Calculated properties

rhombohedral SiGe in R-3m, under biaxial strain of -1.5% in the (0001) plane by WC -> calculated band gap 0.19 eV; vs experiment: Si0.5Ge0.5 (alloy, amorphous): optical gap 1.43 eV (film, hydrogenated a-Si,Ge:H, about 50 at.% Ge, magnetron sputtered, Tauc plot)